At the DFT-HSE06 level, AuAgNa<sub>2</sub>Te<sub>2</sub> (space group P-6m2) shows an enthalpy of formation of -0.62 eV atom⁻¹. According to SevenNet-l3i5 (machine-learned potential), Zn<sub>3</sub>Hg<sub>2</sub>Se<sub>4</sub>Te (space group R3m) has an enthalpy of formation of -0.44 eV atom⁻¹. At the HSE12s level, SnCu<sub>2</sub>Te<sub>3</sub> (space group Imm2) (at a pressure of 3 GPa) (remark: doubtful) shows a calculated energy band gap of 0.36 eV. At the DFT-r2SCAN level, GaAlN<sub>2</sub> (space group P3m1) (P3m1 configuration, 12% heteroatomic pairs) shows a ΔE relative to the P3m1 ordered structure (25% unlike pairs) of -0.575 meV per atom. At the OFR2 level, TiZr<sub>3</sub>As<sub>4</sub> (space group P3m1) shows a density of states N(E) averaged over approximately E<sub>F</sub> ± 0.2 eV of 0.376 states/eV per atom. At the DFT-r2SCAN level, NbLa<sub>2</sub>LiO<sub>6</sub> (space group P2<sub>1</sub>/c) (ε_[001] = -0.5%, uniaxial) shows an effective mass of electrons of 2.12 mₑ. At the r²SCAN+rVV10 level, Ru3CoNiAl5 (space group P4mm) (at 12 GPa) shows a mean atomic volume of 11.9 Å³/atom. At the DFT-PBEsol level, GaAl4AsSb4 (space group Imm2) (at 4 GPa) shows a harmonic average of the effective mass of holes over crystal directions of 0.180 mₑ. According to DFT-PBEsol, Cu<sub>3</sub>LiNaKP<sub>2</sub> (space group R3m) has a mean atomic volume of 18.2 Å³/atom. At the LAK level, Sn3TeSe5 (space group R3) (remark: doubtful: it includes the strain energy of another functional's geometry) shows an enthalpy of formation of -0.27 eV atom⁻¹. According to DFT (LDA), Sn<sub>4</sub>PtNiFe<sub>2</sub>Ta<sub>4</sub> (space group I-4) has an effective mass of electrons of 0.78 mₑ. According to PET-MAD-S 1.6 (machine-learned potential), Mo3Au2 (space group I4/mmm) has an enthalpy of formation of 0.19 eV atom⁻¹. At the DFT-r2SCAN level, AlIrZrCa (space group F-43m) shows a bulk modulus B of 127 GPa. At the DFT (LDA) level, Sn<sub>3</sub>Hf<sub>2</sub>S<sub>4</sub>Se<sub>6</sub> (space group P3m1) (biaxially strained by -0.75% in the (0001) plane) shows a calculated energy band gap of 0.21 eV. At the PET-OMat-S (machine-learned potential) level, MnCo2Al4 (space group R-3m) shows a second-order elastic constant C<sub>44</sub> of 69.95 GPa, a ν<sub>H</sub> of 0.260, a polycrystalline longitudinal sound velocity of 7.037 km/s, an aggregate shear-wave velocity V<sub>S</sub> of 4.010 km/s and a θ<sub>D</sub>^el of 557.9 K. According to r²SCAN+D3(BJ)-ATM, C<sub>6</sub>H<sub>4</sub>BrNO<sub>2</sub> (space group P-1) (at a pressure of 1.5 GPa) has a harmonic average of the effective mass of holes over crystal directions of 2.623 mₑ. According to DFT-PBEsol, In2AlGa2P4As (space group Cm) has an effective mass of electrons of 0.09 mₑ. According to DFT-PBEsol, Mn<sub>2</sub>Pb<sub>2</sub>STe<sub>3</sub> (space group C2/m) (remark: not the ground state) has a mean atomic volume of 25.8 Å³/atom. At the PET-OMat-S (machine-learned potential) level, PdTiGe (space group P-6m2) (remark: without LO-TO splitting) shows a top zone-centre optical mode of 244 cm-1. According to DFT-PBEsol, CaAlBSnO<sub>6</sub> (space group R3) has a calculated density of 4.119 g/cm3, an avg. NN distance r<sub>NN</sub> of 1.684 Å, a lattice constant a of 5.046 Å, a lattice parameter c of 16.05 Å and a Ca-site bond length averaged over the 6 nearest neighbours of 2.383 Å. At the PBEsol+DMFT level, AuAgV<sub>6</sub> (space group Pm-3) shows a calculated energy band gap of 0.00 eV. At the DFT-PBEsol level, BiDyBa<sub>2</sub>O<sub>6</sub> (space group Fm-3m) shows a degree of spin polarisation around E<sub>F</sub> of -95.63 % and a maximum atom-resolved spin moment of 4.904 μ_B. At the DFT (LDA) level, AlGa<sub>2</sub>P<sub>2</sub>As (space group I4/mmm) shows a calculated energy band gap of 0.00 eV. According to r²SCAN+D3(BJ), HfZr5O6 (space group P-62m) has an enthalpy of formation of -2.95 eV atom⁻¹.